[DFT-r2SCAN] In-substituted GaSb (F-43m, 3.12% In occupancy on the Ga site, 5.5×10²⁰ cm⁻³), neutral dopants in a periodic supercell, lattice constants fixed at the undoped r2SCAN+rVV10 values, without SOC (remark: not checked against measurements): zone-folding-corrected conduction-band group velocity relative to the undoped band's, at the Fermi level that one electron per dopant would give = 1, spectral weight of the unfolded conduction band at the level corresponding to one electron per dopant = 98 %, indium admixture in the conduction band at the level reached if each dopant gave one electron = 1.0 %, wavefunction weight of the undoped conduction band on the replaced atom, at the nominal Fermi level for one electron per impurity atom = 1.5 %